When AuNi3Sb8 (R-3) is calculated with r2SCAN, the net magnetic moment μ is 0.00 μ_B/atom.
We ran optB86b-vdW on GeAs4Te7 (C2/m) and found that its net magnetic moment μ is 0.00 μ_B/atom.
We ran PBE on Cu8Rb3Se6 (C2/m) and found that its net magnetic moment μ is 0.00 μ_B/atom.
When Co2O2(SO4)·3H2O (P-1) is calculated with r2SCAN+rVV10, the net magnetic moment μ is 0.00 μ_B/atom.
When AlLu (Cmcm) is calculated with PBE, the net magnetic moment μ is 0.00 μ_B/atom.
We ran r2SCAN on V2Hg3O8 (R-3m) and found that its net magnetic moment μ is 0.00 μ_B/atom.
We ran HSE06 on TiO2 (C2) and found that its net magnetic moment μ is 0.00 μ_B/atom.
When Co2Li3SbO6 (Fddd) is calculated with r2SCAN+U, the net magnetic moment μ is 0.00 μ_B/atom.
When Hf2UN2 (R-3m) is calculated with r2SCAN, the net magnetic moment μ is 0.00 μ_B/atom.
When Rb2Sn2O3 (R-3m) is calculated with PBE, the net magnetic moment μ is 0.00 μ_B/atom.
We ran r2SCAN on KB2PO6 (Fdd2) and found that its net magnetic moment μ is 0.00 μ_B/atom.
When K3BiSe3 (R3m) is calculated with PBE, the net magnetic moment μ is 0.00 μ_B/atom.
When MgB4C2N2 (P21212) is calculated with r2SCAN, the net magnetic moment μ is 0.00 μ_B/atom.
We ran PBE on In2Ni3Ce (P6/mmm) and found that its net magnetic moment μ is 0.06 μ_B/atom.
We ran r2SCAN on Ac2CuGa (Fm-3m) and found that its net magnetic moment μ is 0.00 μ_B/atom.
When Li2PaAs2 (P-3m1) is calculated with r2SCAN (remark: the magnetic order is undecided), the net magnetic moment μ is 0.00 μ_B/atom.
We ran r2SCAN+rVV10 on B20 ruthenium monosilicide and found that its net magnetic moment μ is 0.00 μ_B/atom.
When YAsTe (P4/nmm) is calculated with r2SCAN, the net magnetic moment μ is 0.00 μ_B/atom.
When PdBiO2Cl (P4mm) is calculated with r2SCAN+rVV10, the net magnetic moment μ is 0.00 μ_B/atom.
We ran PBE on Nb3Co2Si3 (Cmcm) and found that its net magnetic moment μ is 0.00 μ_B/atom.
We ran HSEsol on stibnite antimony trisulfide and found that its net magnetic moment μ is 0.00 μ_B/atom.
When LaSbTe (P4/nmm) is calculated with r2SCAN, the net magnetic moment μ is 0.00 μ_B/atom.
When LaTiTaO6 (C2) is calculated with r2SCAN, the net magnetic moment μ is 0.00 μ_B/atom.
We ran r2SCAN on CoF4 (Cmce) and found that its net magnetic moment μ is 0.00 μ_B/atom.